{"formula": "zircon-type holmium chromate", "xc": "PBEsol+DMFT", "max. long-lived d moment (PM state) [μB]": 0.956, "largest instantaneous d-shell magnetic moment [μB]": 1.804, "quasiparticle mass renormalization": 2.060}
{"formula": "ZrV4Ru5", "sg": "P4/mmm", "case": "(110) surface, 4.2 Å film", "xc": "PBEsol", "γ_surf [J m⁻²]": 2.55}